Simulation summary

h-boron nitride, Be(B)-Vac(N), at the measured lattice, charge -1, spin 1/2, about C2v symmetry, nucleus: B with 2 N at 1.47 to 1.52 Å, with the most spin, mean of 2 alike by r2SCAN on HSE06 geometries -> quadrupole coupling eQVzz/h of ¹¹B 1.74 MHz, net spin on the atom (in its Voronoi cell) 0.300 electrons